First-principles data

When a native N interstitial in beta-silicon nitride (total magnetic moment 1 μB for q = 0 and 0 μB for q = -1, metastable configuration at q = 0) is calculated with DD-r²SCAN, the ΔQ (0/-1) is 2.27 amu^½ Å and the maximum atomic displacement between charge states 0 and -1 is 0.33 angstrom.
We ran r²SCAN ΔSCF on r²SCAN+rVV10 geometries on a C atom (in C6H16N, which has no bond to the surface; bonded to 2 H, N and C; one of 3 alike) of reacted NEt3 (turned into C6H16N (with H from the slab, with no bond to the surface)) on Ru(0001), with a full layer of H in fcc hollows (coverage 0.99 per nm²) (remark: not checked against measurements; other products may be lower; the hole is probably overscreened in this small cell; a charge-transfer final state, so the main line may lie higher) and found that its core-level C 1s binding-energy shift (relative to C bonded to 2 H, N and C in gaseous NEt3, after adding the adsorbate-free surface's work function) is 1.75 eV and its final-state (screening) part of the C 1s shift (relative to C bonded to 2 H, N and C in gaseous NEt3, after adding the adsorbate-free surface's work function) is -1.44 eV.
We ran harmonic transition-state theory on RPBE//rev-vdW-DF2 on the reaction AlCpI* → Al(Cp)* + I* on Al/Rh-terminated RhAl(110) (remark: the barrier may be far too high, as the path may not begin at the reactant's lowest pose) and found that its log10 kf(200 °C) in s⁻¹ is 11.7, its log10 kf(300 °C) in s⁻¹ is 12.1, its log10 kf(400 °C) in s⁻¹ is 12.4 and its log10 of the site-normalized backward rate constant in s⁻¹ at unit coverages, 300 °C is 1.7.
We ran PBE0-D3(BJ)//ωB97X-D3(BJ) on the gas-phase dissociative electron attachment e⁻ + Ga(O)Me → GaMe + O⁻ (remark: not checked against measurements) and found that its 0 K thermochemical threshold energy is 2.89 eV.